| formula | symmetry | case | theory | remark | number of unpaired spins in charge state +3 | number of unpaired spins in charge state +2 | number of unpaired spins in charge state +1 |
|---|---|---|---|---|---|---|---|
| Zr3N4 | Pnma, #62 | Vac_N defect, Wyck. 4c, x/a = 0.01, y/b = 0.25, z/c = 0.77 | r2SCAN with HSE06 band edges | further charges may be stable | 0.00 | 1 | 0.00 |